Within r2SCAN, Ca<sub>2</sub>ZrTaN<sub>4</sub> (P2/m, No. 10) is found to have a Bader partial charge averaged over Ca sites of 1.39 e, a Bader partial charge averaged over Zr sites of 2.24 e, a Bader partial charge averaged over Ta sites of 2.39 e and a Bader partial charge averaged over N sites of -1.85 e. Within r²SCAN+rVV10, CaScTe2 (R-3m) is found to have a Bader partial charge averaged over Ca sites of 1.41 e, a Bader partial charge averaged over Sc sites of 1.56 e and a Bader partial charge averaged over Te sites of -1.49 e. Within r2SCAN, YNi<sub>4</sub>As<sub>2</sub> (R-3m, No. 166) is found to have a Bader partial charge averaged over Y sites of 1.73 e, a Bader partial charge averaged over Ni sites of -0.04 e and a Bader partial charge averaged over As sites of -0.79 e. Within r²SCAN+rVV10, CsMnAmSe<sub>3</sub> (Cmcm, No. 63) is found to have a Bader partial charge averaged over Cs sites of 0.81 e, a Bader partial charge averaged over Mn sites of 1.03 e, a Bader partial charge averaged over Am sites of 1.64 e and a Bader partial charge averaged over Se sites of -1.16 e.